Calculated properties

compound & symmetry & case & theory & remark & result \\
\hline
SnSi10C & Pm & neutral V_C, 48-atom cell & HSE06 & doubtful & net magnetic moment of the simulation cell (spin only) 0.001 μB \\
Ba2LiAg3In4 & P-4m2 & - & r2SCAN & - & reflectivity R(λ = 589 nm) 64.03 %; real part of the complex refractive index at 589 nm 1.693; optical constant k at λ = 589 nm 3.402; real part of the complex refractive index at 193 nm 0.826; optical constant k at λ = 193 nm 1.577 \\
Y4AsTe3 & I4/mmm & - & PBEsol & - & E_f -1.45 eV atom⁻¹ \\
RbTi5Se8 & C2/m & neutral Ti_i, 28-atom cell, from the pure elements & rev-vdW-DF2 & doubtful: it includes the strain energy of another functional's geometry & E_form -0.17 eV \\
La4CoBi2 & I4/mmm & (100) facet, 12.4 Å film & r2SCAN & - & E_vac − E_F 2.90 eV \\
ordered Nb3Al0.5Ga0.5 & Pm-3 & - & LDA & - & density of states N(E) averaged over approximately E_F ± 0.4 eV 1.206 states/eV per atom; excess enthalpy over a mechanical mixture of Pm-3n Nb3Al and Pm-3n Nb3Ga -2.957 meV per atom \\
ordered In0.6Al0.4Sb & R3m & (11-20) facet, 6.8 Å film & r2SCAN & - & CBM depth below vacuum 4.53 eV \\
PbGeGa2F10 & C2 & - & PBEsol & - & effective mass of electrons 0.61 m_0 \\
Pd4Si & Fdd2 & Ge substituting for Si, 25% Ge & WC & - & density of states N(E) averaged over approximately E_F ± 0.4 eV 0.486 states/eV per atom \\
In2MnTeO8 & Cmmm & Tl_In, 25% Tl & HLE17 & - & calculated widest DOS gap near the Fermi level E_F 0.556 eV; calculated E_LUMO − E_HOMO 0.556 eV \\
Zr3Ti4NiSi8 & Pm & neutral V_Si (site 4 of 8), 32-atom cell & r2SCAN & - & avg. 1NN radial relaxation around the defect (+ outward, − inward) -0.001 Å; max. displacement of host atoms 0.148 Å \\
Pt6S7O & R32 & - & r2SCAN-L & doubtful: it includes the strain energy of another functional's geometry & excess enthalpy over a mechanical mixture of Pm-3n Pt3O4 and Pm-3n Pt3S4 36.99 meV per atom \\
NbGa & I41/amd & (001) facet, 14.8 Å film & HSE06 & - & calculated E_g 0.00 eV \\
GaGe2Sb & I-42d & neutral Ga_Ge, 32-atom cell & PBEsol & - & density of states N(E) averaged over approximately E_F ± 0.4 eV 0.137 states/eV per atom \\
ordered CaIrGe0.5Si0.5 & P4mm & neutral V_Ir, 24-atom cell & r2SCAN+SOC & - & density of states N(E) averaged over approximately E_F ± 0.4 eV 0.475 states/eV per atom \\
Pt7Cu & Fm-3m & Ga substituting for Cu, 1 in 4 & r2SCAN & - & lattice constant a 7.816 Å; doped-site bond distance d_avg, averaged over the 12 nearest neighbours 2.767 Å; ΔV/V (per-atom volumes) 0.399 % \\